Calculated properties

hexagonal Ca3Mg3In2Ga (P-62m), (10-10) face, 13.7 Å slab by r2SCAN (remark: doubtful) -> DOS within ~0.2 eV of EF 0.549 states/eV per atom
Ti5In2Bi (I4/mmm), (100) surface, 6.3 Å film by HSE06 (remark: doubtful: it includes the strain energy of another functional's geometry) -> γ_surf 1.46 J m⁻²
orthorhombic GaAlNAs (P2221), (110) face, 7.1 Å slab by PET-OMAD-S (machine-learned potential) -> γ_surf 0.39 J m⁻²
tetragonal B4PAsSb2 (I-42m) by r2SCAN -> lattice parameter along the a axis 4.948 Å, lattice parameter c 9.966 Å
BaScAu (P4/nmm), (100) surface, 12.0 Å film by r2SCAN -> γ_surf 0.74 J m⁻²
tetragonal CuHg2BS4 (I-4), (100) face, 5.4 Å slab by r2SCAN+rVV10 -> ionization potential 5.67 eV
trigonal Ca2PbI6 (P-31m), neutral iodine vacancy defect (VI), supercell of 27 atoms by TM -> cell spin magnetic moment 0.999 μ_B, largest local spin magnetic moment μ_spin 0.253 μ_B
orthorhombic Mg4La2PtPd (Amm2), (010) face, 4.3 Å slab by r2SCAN+D3(BJ)+SOC -> calculated bandgap 0.00 eV
trigonal ZrNb3Al2C2 (P3m1), (11-20) face, 7.8 Å slab by r2SCAN -> γ_surf 2.49 J m⁻²
beta-cristobalite SiO2 (I-42d) by PBEsol -> calculated bandgap 5.78 eV [experimental value: SiO2 (phase not stated): band gap = 9.0 eV (300 K)]
tetragonal Ni2AuZn (P4/mmm), neutral nickel vacancy defect (VNi), supercell of 32 atoms by r2SCAN -> DOS within ~0.4 eV of EF 0.740 states/eV per atom, spin polarization ratio near the Fermi energy -53.79 %, cell spin magnetic moment 5.359 μ_B, largest local spin magnetic moment μ_spin 0.620 μ_B
orthorhombic Pd4CrCu11 (Ama2), long dopant–dopant distance by SevenNet-l3i5 (machine-learned potential) -> defect pairing energy (negative when pairing is favourable) 0.065 eV
trigonal Ba3Ga3Si2NbO14 (P321), germanium atom occupying a silicon lattice site (GeSi), 1 out of 4 by PBEsol -> substitution energy 3.55 eV
monoclinic Zn4SnPbGe2As8 (C2) by PBEsol -> volume per atom 24.0 A^3/atom
rhombohedral RuIr4 (R-3m), (10-11) face, 9.3 Å slab by PET-OMAD-S (machine-learned potential) -> γ_surf 3.14 J m⁻²
Cs8S2TeSe (C2/m) by mBEEF -> calculated bandgap 2.32 eV
Al2B3As3Sb2 (C2) by r2SCAN -> DOS within ~0.4 eV of EF 0.073 states/eV per atom
tetragonal BaMg4Ge2Si (P4/mmm), neutral germanium interstitial (Ge_i), supercell of 32 atoms by AM05 -> DOS within ~0.4 eV of EF 0.239 states/eV per atom
orthorhombic ErSeI (Pmmn), isolated sheet, N = 2 layers by rVV10 (remark: not the ground state; doubtful: the cells may be in different spin or electronic states, so their differences needn't come from the stated change) -> electron affinity 6.18 eV
orthorhombic Ni3Cu2Ga (Cmmm), (100) face, 5.5 Å slab by r2SCAN -> γ_surf 2.04 J m⁻²
SrIrNiZn, (11-20)-cut slab, roughly 8 Å in thickness, outermost Ir sites occupied by Ru by HSE06 (remark: doubtful) -> work function Φ 3.61 eV
monoclinic Ag4Zn2Ga5 (C2/m), (100) face, 9.5 Å slab by LDA -> work function Φ 4.58 eV
trigonal CaY2Te3 (P-3m1) by SevenNet-0 (machine-learned potential) -> volume per atom 30.7 A^3/atom
trigonal AuInSb (P3m1), (11-20) face, 10.1 Å slab by HSEsol -> DOS within ~0.2 eV of EF 0.428 states/eV per atom
Pt4In, (100)-cut slab, ≈9-Å-thick layer, film plane {310} in the underlying cubic frame by PBEsol -> work function Φ 5.10 eV
monoclinic SnSb3Te6 (Cm), isolated sheet, number of layers: 1 by rVV10 -> cleavage energy Ecl 0.49 J m⁻²
TaFe4Al3 (P4/mmm), neutral Ta-on-Al antisite (next to 5 Al, 8 Fe and 1 Ta), 32-atom cell, from the pure elements by PBEsol -> defect formation enthalpy ΔHf -0.16 eV
rhombohedral Na2SrPbCl6 (R3), neutral interstitial hydrogen atom (H_i), supercell of 40 atoms by LDA -> cell spin magnetic moment 1 μ_B, largest local spin magnetic moment μ_spin 0.485 μ_B
chalcopyrite ZnSnP2 (I-42d), palladium atom occupying a zinc lattice site (PdZn), 1 out of 8 by r2SCAN (remark: doubtful) -> substitution energy 1.12 eV
L12 TiIr3 (Pm-3m), Mn substituting for Ir, 1 in 24 by r2SCAN -> substitution energy 0.29 eV
orthorhombic SrSnS2 (Pmn21), (100) face, 10.4 Å slab by HSE12 -> calculated minimum direct energy gap 1.369 eV
Pt2NiGe4 (R-3m), neutral Ge vacancy (6-fold site), 28-atom cell by r2SCAN+rVV10 -> DOS within ~0.4 eV of EF 0.362 states/eV per atom